First-principles data

Compound	Symmetry	Functional	Reflectance (450 nm) [%]	Reflectance (550 nm) [%]	Reflectance (633 nm) [%]	Reflectance (650 nm) [%]
Mg5In2Sn	I4/mmm	DFT (r2SCAN)	81	80	77	77
Zr6CN5	C2/m	DFT (r2SCAN)	34	87	92	92
TiFe3Co4	Pmmm	DFT (r2SCAN)	57	56	56	56
CaScRh2	P4/mmm	DFT (r2SCAN)	33	55	58	60
LaRhAsF	P4/nmm	DFT (r2SCAN)	50	42	45	45
V5Mo2	C2/m	DFT (r2SCAN)	55	60	60	61
LuNi2SiH	Cmcm	DFT (r2SCAN)	41	44	46	47
C49 titanium disilicide	Cmcm	DFT (r2SCAN)	50	51	53	53